Simulation summary

crystal, method, remark, "standard deviation over sites of the reaction energy per H for filling the vacancy from H2 gas, charge state 0 empty and +1 filled, Fermi level at the CBM [eV]", "standard deviation over sites of the reaction energy per H for filling the vacancy from H2 gas, charge state +2 empty and +1 filled, Fermi level at the CBM [eV]"
H_O (one H on an O site) in amorphous In-Hf-Zn oxide with In:Hf:Zn = 3:1:2, r²SCAN, a learned potential made the glass; not checked against measurements, 0.52, 0.41